Computed values

According to r2SCAN, tetragonal Ga2 Pd5 Sn1 in #140 has a wavelength at the reflectance minimum of 740 nm and a reflectance at the dip of 48 %.
According to r2SCAN, monoclinic Ca3 Ge3 Si1 in #12 has a wavelength at the reflectance minimum of 610 nm and a reflectance at the dip of 43 %.
At the r2SCAN level, Sr2RhZn in Amm2 shows a wavelength at the reflectance minimum of 460 nm and a reflectance at the dip of 49 %.
According to r2SCAN, YRhAu2 in I4/mmm has a wavelength at the reflectance minimum of 440 nm and a reflectance at the dip of 42 %.
According to r2SCAN+rVV10, Sr2TlN in Cmcm has a wavelength at the reflectance minimum of 550 nm and a reflectance at the dip of 34 %.
At the r2SCAN level, tetragonal Mg1 Ru5 Zr4 in #123 shows a wavelength at the reflectance minimum of 540 nm and a reflectance at the dip of 47 %.
At the r2SCAN level, tetragonal Fe2 Ni1 Pd1 in #139 shows a wavelength at the reflectance minimum of 460 nm and a reflectance at the dip of 56 %.
According to r2SCAN+rVV10, monoclinic P2 Sb1 in #12 has a wavelength at the reflectance minimum of 440 nm and a reflectance at the dip of 41 %.